rev-vdW-DF2 run on ReWSe2Te2 (P-6m2, hexagonal) finished: formation energy = -0.06 eV per atom
r2SCAN+rVV10 run on ScNbPb2F6 (Amm2) finished: formation energy = -2.59 eV per atom
GGA-PBEsol run on GeBiSbSe4 (I-4m2, tetragonal) finished: formation energy = -0.20 eV per atom
MACE-MPA-0 (machine-learned potential) run on ZnGa2SiO6 (I4/m) finished: formation energy = -1.68 eV per atom
SevenNet-0 (machine-learned potential) run on MnFePdNi (P4mm) finished: formation energy = 0.07 eV per atom
PBE+U run on CoZnNa2F7 (Ima2, orthorhombic) finished: formation energy = -2.64 eV per atom
GGA-PBEsol run on LaTeF (P4/nmm, tetragonal) finished: formation energy = -2.73 eV per atom
SevenNet-0 (machine-learned potential) run on Pb2GeTe3 (P3m1, trigonal) (remark: doubtful) finished: formation energy = -0.31 eV per atom
PET-OMat-S (machine-learned potential) run on MoAs2 (C2/m, monoclinic), started as C2/m finished: formation energy = -0.24 eV per atom
PBE+U run on Fe2NaCs3F8 (C2, monoclinic) finished: formation energy = -2.79 eV per atom
RPBE run on BaAl2ZrO6 (R32) (remark: doubtful: it includes the strain energy of another functional's geometry) finished: formation energy = -2.68 eV per atom
GGA-PBE run on ZrGe3O8 (C222) (remark: doubtful: it includes the strain energy of another functional's geometry) finished: formation energy = -1.85 eV per atom